Calculations on MoCp(NO) adsorbed on Mo(111) with rev-vdW-DF2 (remark: some starts fell apart, so it may be short-lived) yield a d_Mo–N of the adsorbed species of 2.08 Å, a d_Mo–O of the adsorbed species of 2.11 Å and a d_N–O of the adsorbed species of 1.48 Å.